Task: estimate the r2SCAN+rVV10 result for a-Al0.64Si0.25B0.11O0.829N0.53 (remark: a learned potential made the glass).
Answer: electronic dielectric constant 3.17 and static dielectric constant 7.62